{"formula": "trigonal NaPdAu3C6N6", "sg": "P312", "case": "at 4 GPa", "xc": "PBEsol+DMFT", "calculated bandgap energy [eV]": 0.29}
{"formula": "Au2CdPbS3Te", "sg": "Cm", "xc": "HSE06 hybrid DFT", "cell volume per atom [A^3/atom]": 27.0}
{"formula": "orthorhombic ordered AuGaSe1.5S0.5", "sg": "Fmm2", "xc": "PET-MAD-S 1.6 (machine-learned potential)", "formation enthalpy [eV/atom]": -0.16}
{"formula": "monoclinic C2F4", "sg": "P21/c", "case": "at 2 GPa", "xc": "evGW0@r²SCAN", "calculated bandgap energy [eV]": 9.32}
{"formula": "cubic Xe", "sg": "Im-3m", "case": "+2.4% shear strain between [001] and [110]", "xc": "DSH", "calculated bandgap energy [eV]": 10.26, "expt.": "unstrained Xe (solid, Fm-3m): band gap = 9.3 eV (55 K)"}
{"formula": "hexagonal Ca2PdCuP2 (calcium palladium copper phosphide)", "sg": "P-6m2", "case": "-1% biaxial strain in the (0001) plane", "xc": "r2SCAN meta-GGA", "(0001) out-of-plane strain [%]": 0.652}
{"formula": "KCdPS4", "sg": "I-4", "xc": "DD-RSH-CAM", "calculated bandgap energy [eV]": 4.77}
{"formula": "tetragonal Hg2PoTe", "sg": "P4/mmm", "xc": "HSE12", "lowest Γ-point phonon frequency excluding acoustic modes (imaginary reported as negative) [1/cm]": 20.48}
{"formula": "monoclinic Ti-Co compound Ti5Co2", "sg": "C2/c", "case": "+1% uniaxial strain along [010]", "xc": "PET-OMat-S (machine-learned potential)", "cell volume per atom [A^3/atom]": 15.3}
{"formula": "Pd9CuSn2", "sg": "P4/mmm", "case": "+2% uniaxial strain along [110], other dimensions held", "xc": "GGA-PBEsol", "D(E) averaged from about 0.4 eV below to about 0.4 eV above E_F [states/eV per atom]": 0.812, "strain energy [meV/atom]": 4.380, "uniaxial stress σ (positive in tension) [GPa]": 4.631}
{"formula": "rhombohedral CsCrTe2 (cesium chromium telluride)", "sg": "R3m", "xc": "DFT-LDA", "magnetic moment [Bohr magnetons per atom]": 0.75}
{"formula": "cubic Zr-Pd-Au-Tl compound ZrPdAuTl", "sg": "F-43m", "xc": "r2SCAN meta-GGA", "formation enthalpy [eV/atom]": -0.41}